Mn2Fe2Se5 [#81] | r²SCAN | calculated min. direct gap 0.65 eV